[r²SCAN] Ti2CuZnSi2 (Pmn21): theoretical density = 5.55 g/cc, cohesive energy of the solid = 4.51 eV atom⁻¹, density of states at the Fermi energy = 0.458 per eV per atom
[r²SCAN] Ti3Ta2Re4Pd (P4/mmm, No. 123): theoretical density = 14.47 g/cc, energy above the lowest-energy combination of other phases = 33 meV/atom, cohesive energy of the solid = 6.94 eV atom⁻¹, density of states at the Fermi energy = 0.49 per eV per atom
[r2SCAN+D4] ZrSb3 (P21/m): theoretical density = 7.34 g/cc, energy above the lowest-energy combination of other phases = 45 meV/atom, density of states at the Fermi energy = 0.26 per eV per atom
[r²SCAN] Sm3Ru2GaGe2 (Cmcm, No. 63): theoretical density = 8.48 g/cc, energy above the lowest-energy combination of other phases = 76 meV/atom, density of states at the Fermi energy = 0.61 per eV per atom
[r2SCAN+rVV10] FrCu7 (C2/m, No. 12): theoretical density = 5.97 g/cc, energy above the lowest-energy combination of other phases = 116 meV/atom, density of states at the Fermi energy = 0.41 per eV per atom
[r²SCAN] LaCuSb2 (P4/nmm, No. 129): theoretical density = 7.37 g/cc, energy above the lowest-energy combination of other phases = -12 meV/atom, cohesive energy of the solid = 4.06 eV atom⁻¹, density of states at the Fermi energy = 0.37 per eV per atom
[r²SCAN] NaSrPaZrO6 (R3, No. 146): theoretical density = 5.73 g/cc, energy above the lowest-energy combination of other phases = 69 meV/atom, cohesive energy of the solid = 6.61 eV atom⁻¹
[r²SCAN] Al2CTe (I-42d, No. 122): theoretical density = 4.31 g/cc, energy above the lowest-energy combination of other phases = 103 meV/atom, cohesive energy of the solid = 4.53 eV atom⁻¹
[r²SCAN] KTiTaO5 (Pnma, No. 62): theoretical density = 4.89 g/cc, energy above the lowest-energy combination of other phases = 44 meV/atom, cohesive energy of the solid = 6.50 eV atom⁻¹
[r²SCAN] PrCoSi (P4/nmm, No. 129): theoretical density = 6.49 g/cc, energy above the lowest-energy combination of other phases = -64 meV/atom, density of states at the Fermi energy = 0.31 per eV per atom
[r²SCAN] TaCuGa2 (P4/mmm, No. 123): theoretical density = 10.95 g/cc, energy above the lowest-energy combination of other phases = 41 meV/atom, cohesive energy of the solid = 4.58 eV atom⁻¹, density of states at the Fermi energy = 0.20 per eV per atom
[r2SCAN+U+rVV10] Cs2Ni5Al2V2O14 (P-1): theoretical density = 4.75 g/cc
[r2SCANh] Cu15ZnB16PSe31 (P1, No. 1): theoretical density = 5.65 g/cc, energy above the lowest-energy combination of other phases = 32 meV/atom
[r²SCAN] Mn2GaB2 (Cmmm, No. 65): theoretical density = 6.69 g/cc, energy above the lowest-energy combination of other phases = 88 meV/atom, cohesive energy of the solid = 4.61 eV atom⁻¹, density of states at the Fermi energy = 0.29 per eV per atom
[r2SCAN+rVV10] CsIr4Ga2Al2 (P4/nmm, No. 129): theoretical density = 11.24 g/cc, cohesive energy of the solid = 5.55 eV atom⁻¹, density of states at the Fermi energy = 0.354 per eV per atom
[r²SCAN] Ta5GaSi3 (Pnma): theoretical density = 12.39 g/cc, energy above the lowest-energy combination of other phases = 100 meV/atom, cohesive energy of the solid = 6.79 eV atom⁻¹, density of states at the Fermi energy = 0.41 per eV per atom
[r2SCAN+rVV10] AgMg3Pd(PO4)3 (Imma, No. 74): theoretical density = 4.31 g/cc, energy above the lowest-energy combination of other phases = 51 meV/atom, cohesive energy of the solid = 5.25 eV atom⁻¹
[r2SCAN+rVV10] Na2Zn2Al7P9 (R3m, No. 160): theoretical density = 2.68 g/cc, energy above the lowest-energy combination of other phases = 22 meV/atom, cohesive energy of the solid = 3.85 eV atom⁻¹
[r2SCAN+rVV10] Ta2NbO4(PO4)2F (P21/c): theoretical density = 4.70 g/cc, energy above the lowest-energy combination of other phases = 30 meV/atom, cohesive energy of the solid = 6.51 eV atom⁻¹
[r2SCAN+rVV10] MgSn4Se5 (R-3m, No. 166): theoretical density = 5.78 g/cc, energy above the lowest-energy combination of other phases = 68 meV/atom, cohesive energy of the solid = 3.53 eV atom⁻¹, density of states at the Fermi energy = 0.02 per eV per atom
[r²SCAN] CoPt (C2/m, No. 12): theoretical density = 15.78 g/cc, energy above the lowest-energy combination of other phases = 55 meV/atom, cohesive energy of the solid = 5.29 eV atom⁻¹, density of states at the Fermi energy = 0.64 per eV per atom [lab value: CoPt (P4/mmm): density = 15.5 g/cm³]
[r²SCAN] Pd3Cu4 (R-3m, No. 166): theoretical density = 10.45 g/cc, energy above the lowest-energy combination of other phases = 28 meV/atom, cohesive energy of the solid = 4.08 eV atom⁻¹, density of states at the Fermi energy = 0.35 per eV per atom
[r²SCAN] Rh4Ga2Al3 (I4/mmm): theoretical density = 8.57 g/cc, energy above the lowest-energy combination of other phases = 79 meV/atom, cohesive energy of the solid = 5.14 eV atom⁻¹, density of states at the Fermi energy = 0.35 per eV per atom
[r2SCAN+rVV10] AlAs (P6_3, No. 173): theoretical density = 3.66 g/cc, energy above the lowest-energy combination of other phases = 43 meV/atom, cohesive energy of the solid = 3.97 eV atom⁻¹ [lab value: AlAs (F-43m): density = 3.79 g/cm³ (298 K), cohesive energy = 178 kcal/mol, or 3.86 eV per atom]
[r²SCAN] Ir6Pt2B8IBr2 (P-1, No. 2): theoretical density = 8.67 g/cc, energy above the lowest-energy combination of other phases = 40 meV/atom, cohesive energy of the solid = 5.92 eV atom⁻¹, density of states at the Fermi energy = 0.09 per eV per atom
[r²SCAN] CsNi2B2 (Cmcm): theoretical density = 4.91 g/cc, energy above the lowest-energy combination of other phases = 17 meV/atom, cohesive energy of the solid = 4.66 eV atom⁻¹, density of states at the Fermi energy = 0.29 per eV per atom
[r²SCAN] LiSrZnAlO4 (I-4, No. 82): theoretical density = 4.38 g/cc, energy above the lowest-energy combination of other phases = 25 meV/atom, cohesive energy of the solid = 5.10 eV atom⁻¹
[rev-vdW-DF2] GaO (P63/mmc): theoretical density = 5.40 g/cc, energy above the lowest-energy combination of other phases = 140 meV/atom
[r²SCAN] LiCu3AlSbO6 (P312): theoretical density = 5.55 g/cc, energy above the lowest-energy combination of other phases = 3 meV/atom, cohesive energy of the solid = 4.68 eV atom⁻¹
[r²SCAN] TaPt4Zn3 (P4/mmm, No. 123): theoretical density = 16.37 g/cc, energy above the lowest-energy combination of other phases = 9 meV/atom, cohesive energy of the solid = 5.04 eV atom⁻¹, density of states at the Fermi energy = 0.29 per eV per atom
[r²SCAN] ZrTa2O7 (Pnna, No. 52): theoretical density = 7.63 g/cc, energy above the lowest-energy combination of other phases = 38 meV/atom, cohesive energy of the solid = 7.40 eV atom⁻¹
[r2SCAN+rVV10] ordered Pd2In0.5Al0.5 (Pmc2_1, No. 26): theoretical density = 10.27 g/cc, cohesive energy of the solid = 4.71 eV atom⁻¹, density of states at the Fermi energy = 0.397 per eV per atom